[r2SCAN] amorphous Ga-Zn oxide (Ga:Zn = 1:1), Zn atom (bonded to 4 O; 3.44 Å from the defect) (the higher in coupling of 2 such) at an O vacancy holding two H (charge +2; as one H on metal and a hydroxyl; the missing O was bonded to 2 Ga and 1 Zn; nearest metals Zn at 1.7 Å, Ga at 1.8 Å, Ga at 3.0 Å, Ga at 3.1 Å and Ga at 3.6 Å) (remark: such values missed their lab check; a learned potential made the glass; includes a lasting rearrangement of the glass): electric quadrupole interaction constant C_Q(⁶⁷Zn) = 22.9 MHz, EFG asymmetry parameter η = 0.39
[HSE06] bixbyite indium sesquioxide, carbon atom occupying an oxygen lattice site adjacent to a gallium atom occupying an indium lattice site, charge +3, spin 1/2, on the In site with 6 O at a mean 2.19 Å, about C1 symmetry, nucleus: Ga with 3 O at 1.85 to 1.86 Å and 1 C at 1.91 Å, part of the defect, 3.31 Å from the atom with the most spin (remark: probably depends on the cell's size): CQ(⁶⁹Ga) = 37.9 MHz, EFG asymmetry parameter η = 0.64, spin-up minus spin-down electron count in the atom's Voronoi cell = 0.032 electrons, integrated s spin density inside the atomic PAW sphere = 0.001 electrons, site-projected net spin of p character (PAW sphere) = 0.007 electrons, d-orbital spin population in the atom's PAW sphere = 0.002 electrons
[PW6B95-D3(BJ)//ωB97X-D3(BJ)] the product complex of the gas-phase protolysis Ni(CH2CHCH2)Cp + CH3CH2OH → Ni(CH2CHCH2)(CH3CH2O) + CpH, singlet (remark: not checked against measurements): ΔH(298 K) relative to separated reactants = 66.5 kJ mol⁻¹
[HSE06 on r²SCAN geometries] amorphous ternary oxide containing gallium and zinc in a mole ratio of 2 to 1, O atom (bonded to 3 Ga at 1.87 to 1.94 Å), non-defective cell, melt-quench realization 7 (remark: such values missed their lab check; a learned potential made the glass): ¹⁷O quadrupolar coupling constant C_Q = 5.99 MHz
[DD-PBE0 on HSE06 geometries] 4H-silicon carbide, ruthenium in an interstitial position, 4H polytype, q = -1, S = 1/2, ~C1: net unpaired spin on all carbon atoms combined = 0.48 electrons, net unpaired spin on all ruthenium atoms combined = 0.33 electrons, net unpaired spin on all silicon atoms combined = 0.19 electrons
[HSE06] beta-gallia, calcium atom occupying a gallium lattice site adjacent to an oxygen vacancy defect, charge 0, spin 1/2, on the O site with 3 Ga at a mean 1.91 Å and the Ga site with 6 O at a mean 2.00 Å, about C1 symmetry, nucleus: O with 4 Ga at 1.86 to 2.07 Å, 1.86 Å from the atom with the most spin (remark: this charge is never the stable one): ¹⁷O hyperfine coupling (Axx + Ayy + Azz)/3 = -34.3 MHz, ¹⁷O dipolar hyperfine coupling T (A∥ = a_iso + 2T) = -7.22 MHz, ¹⁷O quadrupole coupling constant = -2.45 MHz, EFG asymmetry parameter η = 0.12, spin-up minus spin-down electron count in the atom's Voronoi cell = 0.043 electrons, integrated s spin density inside the atomic PAW sphere = 0.004 electrons
[r²SCAN+rVV10] amorphous form of AlF3, reaction Al(py)2* + 3 F* → Al vacancy + AlF3(py)2(g) (py = pyridine) at a top Al atom (originally bonded to 5 F), cell area 1.39 nm² (remark: not checked against measurements; a state may be metastable; one site of one small amorphous model): desorption energy of the volatile etch product = 4.48 eV
[HSE06] diamond cubic Si (Fd-3m), Pt on Si's site next to Te on Si's site, charge +1, spin 1/2, about Cs symmetry, nucleus: Si with 4 Si at 2.34 to 2.36 Å, 5.92 Å from the atom with the most spin (remark: rough, as it's sensitive to the k-mesh; the isotropic part lacks core polarization): eigenvalue of A(²⁹Si) closest to zero = -7.48 MHz, middle principal silicon-29 HFC value by magnitude = -7.64 MHz, largest-magnitude principal component of A(²⁹Si) = -14.2 MHz